Simulation summary

Pt₃Se₈V (P3̄m1, no. 164), freestanding sheet, 2 monolayers by PBE+D3(BJ) => average DOS within approximately ±0.2 eV of the Fermi level 0.344 states/eV per atom, spin polarization around the Fermi energy 70.76 %, highest spin magnetic moment among all atomic sites 1.489 μ_B
hafnium carbide (HfC) (P6₃mc, no. 186), substitutional antimony impurity at the hafnium site (5-fold site), on 1 of 16 sublattice sites by PBEsol => unit-cell edge length a 3.614 angstrom, unit-cell edge length c 10.88 angstrom, mean distance between the dopant and its 5 nearest neighbours 2.406 angstrom, volume change per atom 8.996 %